harmonic transition-state theory on rev-vdW-DF2 run on CCC(ads) → C2(ads) + C(ads) on Ru(0001) (remark: this method missed its lab check on barriers; only an estimate, as no saddle converged) finished: log10(k_f/s⁻¹) at 200 °C = -1.1, log10(k_f/s⁻¹) at 300 °C = 1.4, log10(k_f/s⁻¹) at 400 °C = 3.1, lg(k_rev/s⁻¹) at 300 °C, site-normalised, unit coverages = -1.0
harmonic transition-state theory on r2SCAN+rVV10//rev-vdW-DF2 run on surface step CH3CH2C(O)CHCHCHCH* + O* → CH3CH2C(O)CHCHCCH* + OH* on the (110) face of molybdenum (remark: the same calculation in rev-vdW-DF2 missed its lab check on barriers) finished: common logarithm of the rate constant of the forward reaction in s⁻¹ per site, at 200 °C and unit coverages = -3.3, common logarithm of the rate constant of the forward reaction in s⁻¹ per site, at 300 °C and unit coverages = -0.4, common logarithm of the rate constant of the forward reaction in s⁻¹ per site, at 400 °C and unit coverages = 1.7, lg(k_rev/s⁻¹) at 300 °C, site-normalised, unit coverages = 3.5